First-principles data

With r²SCAN with half a core hole, we obtain for an O atom (neighbours Zn at 1.95 Å (which has 4 O), Zn at 1.98 Å (4 O), In at 2.09 Å (5 O), In at 2.24 Å (6 O)) in amorphous InGaZnO<sub>4</sub> with a low mass density of 5.24 g cm⁻³ (defect-free, quenched sample 6, 1 eV broadening, energy scale calibrated to ZnO's measured peak) (remark: such values missed their lab check; a learned potential made the glass) an oxygen K-edge photoabsorption onset (defined by σ reaching 0.25 Mb) of 531.68 eV, an O K-edge XAS centroid (528–548 eV) of 538.79 eV, a 1st peak energy in O K-XANES (of 3 peaks) of 535.1 eV, an E<sub>peak</sub> (O K-edge XAS, 2nd of 3 peaks) of 536.7 eV and an O K-edge XANES peak position (peak 3 of 3) of 538.1 eV.